ordered Ge0.75Si0.25 (R-3m) was studied in rev-vdW-DF2, where its average volume per atom equals 23.0 A^3/atom. Within r2SCAN, AgAlSSe (R3m) (remark: without LO-TO splitting) is found to have a highest phonon wavenumber at q = 0 (without LO–TO splitting) of 548 cm^-1.